Calculated properties

At the LDA level, rhombohedral MoS2 shows a calculated energy band gap of 0.69 eV.